First-principles data

## w-indium nitride, lanthanum incorporated on the indium sublattice, charge state 0, defect concentration 1×10²⁰ cm⁻³, orientational average
PBEsol (partly with r2SCAN force constants) + T-matrix and Boltzmann transport results
remark: the same calculation in r2SCAN missed its lab check; the host's gap nearly or wholly closes in this functional
lattice thermal conductivity at 300 K (with only the defect's mass change): 103 W/(m K)
lattice thermal conductivity at 300 K (with only the defect's force-constant change): 69.8 W/(m K)

## cubic zinc telluride, aluminum incorporated on the zinc sublattice, +1 charge state, excluding phonon scattering by free carriers
PBEsol (partly with r2SCAN force constants) + T-matrix and Boltzmann transport results
remark: the same calculation in r2SCAN missed its lab check on dopants that give free carriers; the defect's scattering is probably a little low
lattice thermal conductivity at 300 K (1e17 defects/cm³): 21.6 W/(m K)
lattice thermal conductivity at 300 K (1e18 defects/cm³): 21.6 W/(m K)
lattice thermal conductivity at 300 K (1e19 defects/cm³): 21.4 W/(m K)
lattice thermal conductivity at 300 K (1e20 defects/cm³): 19.6 W/(m K)
lattice thermal conductivity at 300 K (1e21 defects/cm³): 12.0 W/(m K)

## rutile SnO2 in P42/mnm, Ga on Sn's site, charge +1, no free-carrier scattering, 1e20 defects/cm³, averaged over directions
r2SCAN + T-matrix and Boltzmann transport results
remark: this method missed its lab check on dopants that give free carriers
lattice thermal conductivity at 300 K (with only the defect's mass change): 44.0 W/(m K)

## monoclinic hafnium oxide in #14, magnesium incorporated on the hafnium sublattice, charge state +1, 1 unpaired electron, free-carrier scattering neglected, defect concentration 1×10²⁰ cm⁻³, directionally averaged
PBEsol (partly with r2SCAN force constants) + T-matrix and Boltzmann transport results
remark: the same calculation in r2SCAN missed its lab check on dopants that give free carriers; the defect's scattering is probably a little low; leaves out scattering by the defect's spin or reorientation; the host's anharmonic force constants fit less well than usual; rough, as a distortion around the defect is nearly unstable
lattice thermal conductivity at 300 K (with only the defect's force-constant change): 7.85 W/(m K)

## 3C-silicon carbide in #216, interstitial manganese atom, +2 charge state with 5 unpaired e⁻, excluding scattering by free carriers
HSE06 (partly with r2SCAN force constants) + T-matrix and Boltzmann transport results
remark: the same calculation in r2SCAN missed its lab check on dopants that give free carriers; the defect's scattering is probably a little low; leaves out scattering by the defect's spin or reorientation; may not be converged in the phonon mesh
lattice thermal conductivity at 300 K (1e17 defects/cm³): 539 W/(m K)
lattice thermal conductivity at 300 K (1e18 defects/cm³): 524 W/(m K)
lattice thermal conductivity at 300 K (1e19 defects/cm³): 425 W/(m K)
lattice thermal conductivity at 300 K (1e20 defects/cm³): 227 W/(m K)

## zinc-blende indium phosphide in #216, interstitial nitrogen atom, neutral charge state with 1 unpaired electron
HSE06 (partly with r2SCAN force constants) + T-matrix and Boltzmann transport results
remark: the same calculation in r2SCAN missed its lab check; leaves out scattering by the defect's spin or reorientation; from a small supercell, whose images affect the defect strongly; rough, as an atom is too loosely held to be harmonic
lattice thermal conductivity at 300 K (1e17 defects/cm³): 71.1 W/(m K)
lattice thermal conductivity at 300 K (1e18 defects/cm³): 66.9 W/(m K)
lattice thermal conductivity at 300 K (1e19 defects/cm³): 50.7 W/(m K)
lattice thermal conductivity at 300 K (1e20 defects/cm³): 27.2 W/(m K)
lattice thermal conductivity at 300 K (1e21 defects/cm³): 12.2 W/(m K)

## rhombohedral ZnInGaO4 (indium gallium zinc oxide) in #160, interstitial hydrogen atom, modeled as ordered, q = +1 defects at 1E20/cm³, no phonon scattering by electrons or holes
r2SCAN + T-matrix and Boltzmann transport results
remark: this method missed its lab check on dopants that give free carriers; the defect's scattering is probably a little low; the real, disordered material conducts heat much less well; rough, as an atom is too loosely held to be harmonic
lattice thermal conductivity at 300 K (along c): 13.6 W/(m K)

## wurtzite BeO in P63mc, B on O's site, charge -3, no free-carrier scattering, 1e20 defects/cm³, averaged over directions
HSE06 (partly with r2SCAN force constants) + T-matrix and Boltzmann transport results
remark: the same calculation in r2SCAN missed its lab check on dopants that give free carriers; the defect's scattering is probably a little low
lattice thermal conductivity at 300 K (free paths limited by boundaries to 20 nm): 36.6 W/(m K)
lattice thermal conductivity at 300 K (free paths limited by boundaries to 100 nm): 69.0 W/(m K)
lattice thermal conductivity at 300 K (free paths limited by boundaries to 1000 nm): 109 W/(m K)